DFT results

crystal  case  method  remark  electric quadrupole coupling constant C_Q of the O-17 nucleus [MHz]
glassy InGaZnO$_{4}$  O atom (bonded to 1 In, 1 Ga and 1 Zn; 3.98 Å from the defect) at interstitial H (charge -1; as H on metal; nearest metals Zn at 1.7 Å, Zn at 1.7 Å, Ga at 2.2 Å, In at 2.8 Å and In at 3.0 Å)  LAK on r2SCAN geometries  such values missed their lab check; a learned potential made the glass; usually not the lowest form at this charge  4.41